Computed values

compound; symmetry; system; method; remark; result
tetragonal SnSi2; #119; -; DFT (LDA); doubtful: it includes the strain energy of another functional's geometry; E_f 0.14 eV atom⁻¹
monoclinic ordered WS0.25Se1.75; #8; two-dimensional (2D) nanosheet, N = 2 layers; r2SCAN+D3(BJ); -; hole eff. mass (directional harmonic avg.) 1.196 m0
WGe; P213; (001) surface, 5.0 Å film; PET-OMat-S (machine-learned potential); -; specific surface energy 1.42 J m-2
monoclinic ordered Ge0.1Si0.9; #8; -; DFT-r2SCAN; -; volume 20.3 Å³/atom